Q: What does PBEsol + dilute-defect thermodynamics give for the Al-Re compound Al$_{6}$Re [Cmcm] (0.2 atomic percent excess rhenium) (remark: the same calculation in r2SCAN missed its lab check on diffusion in compounds; a lower path may exist; may not be converged with the cell's size)?
A: The Q$_{eff}$ (Re vacancy, ∥ c, 300 °C), formation plus migration is 6.97 eV.